Ag at a substitutional site in t-elemental selenium (doped with 11.1% silver) was studied in rVV10, where its computed electronic gap between occupied and empty levels equals 0.000 eV.
Within DFT-PBEsol, a thin film exposing the (110) face of Hf$_{3}$MoRu$_{2}$ (ca. 11 Å thick, outermost ruthenium exchanged for iridium) is found to have a nearest-neighbor distance averaged over all atoms of 2.743 Å, a vertical distance between the top and bottom atoms of 9.227 Å and a substituent–host nearest-neighbor distance in the film of 2.669 Å.
hexagonal Ag$_{2}$V$_{3}$S$_{6}$Te in P-62m was studied in DFT-PBEsol, where its ΔH$_{f}$ equals -0.83 eV atom⁻¹.
orthorhombic Co$_{2}$Pt$_{3}$Cu$_{7}$ in Cmmm was studied in DFT-HSE06, where its D(E) averaged from about 0.4 eV below to about 0.4 eV above E$_{F}$ equals 0.223 states/eV per atom, its DOS spin polarization near E$_{F}$ equals -14.34 % and its largest atomic spin magnetic moment equals 2.599 μ_B.
monoclinic YScTa$_{2}$Ir$_{4}$Sb$_{2}$P$_{2}$ in Pm was studied in DFT-r2SCAN, where its volume per atom equals 19.5 Å^3/atom.
Within DFT-PBEsol, the (101) surface of LaAuO in P4/nmm (3.5 Å film) is found to have a surface formation energy of 0.74 J/m².
tetragonal YTaGe in P4/nmm was studied in DFT-PBEsol, where its volume per atom equals 20.5 Å^3/atom.
An As substitutional on P (7-fold site) in hexagonal Na$_{6}$WP$_{4}$ in P6$_{3}$mc (1/16 substitution) was studied in DFT-HSE06 (remark: doubtful: it includes the strain energy of another functional's geometry), where its substitutional energy equals 0.01 eV.